Calculated properties

According to LDA, a (010)-oriented Na5LiC6 surface (Imm2) (film 18.2 angstroms in thickness) has a theoretical smallest valence-to-conduction band gap at the same k-point of 3.193 eV.